According to hybrid DFT (HSE06), ordered InSb$_{0.25}$P$_{0.75}$ (space group Pm$\bar{3}$m) (remark: doubtful: the k-mesh, or the interpolation on it, may be too coarse) has a density of states within about 0.2 eV of the Fermi energy of 0.348 states/eV per atom.

At the DFT (LDA) level, Zr4Sn2CN (space group P-3m1) shows a density of states within about 0.2 eV of the Fermi energy of 0.366 states/eV per atom.